Calculated properties

We ran r2SCAN on Sc4MgRuGa2 [#166] and found that its states at the Fermi level is 0.45 per eV per atom.
When Ca4Au3 [R-3m] is calculated with r2SCAN, the states at the Fermi level is 0.82 per eV per atom.
When YRhAu2 [P4/mmm] is calculated with r2SCAN, the states at the Fermi level is 0.14 per eV per atom.
We ran r2SCAN on Sc6ZnP2 [#189] and found that its states at the Fermi level is 0.46 per eV per atom.
We ran r2SCAN on B2 PdAl [#221] and found that its states at the Fermi level is 0.30 per eV per atom.
We ran r2SCAN on Fe2Ni8Si [#12] and found that its states at the Fermi level is 0.69 per eV per atom.
When MnIr5 [#38] is calculated with r2SCAN, the states at the Fermi level is 0.96 per eV per atom.
When CrSn2O5 [#2] is calculated with r2SCAN+U, the states at the Fermi level is 0.18 per eV per atom.